With PBEsol, we obtain for an ordered In0.5Al0.5N(010) slab [Pna2_1] (film 10.0 angstroms in thickness) an electron affinity χ of 4.31 eV.
Calculations on a GaO(010) slab [Immm] (film 9.9 angstroms in thickness) with OFR2 yield an electron affinity χ of 3.23 eV.
Calculations on a K2HOBr(100) slab [P2_1/m] (film 6.3 angstroms in thickness) with LDA yield an electron affinity χ of 1.50 eV.
Calculations on an Ag2CaBa2S4(010) slab [C2/m] (film 6.1 angstroms in thickness) with HSE06 yield an electron affinity χ of 3.00 eV.